Simulation summary

Calculations on beryllium oxide (P4₂/mnm, no. 136) (+4.5% [100] uniaxial strain) with r2SCAN+D3(BJ) yield a strain energy of 12.65 meV per atom and a σ_uniaxial (tensile > 0) of 13.03 GPa.
With OFR2, we obtain for TiSiC₂ (P3m1, no. 156) (-3% strain along [0001], no Poisson relaxation) a strain energy of 7.890 meV per atom and a σ_uniaxial (tensile > 0) of -6.497 GPa.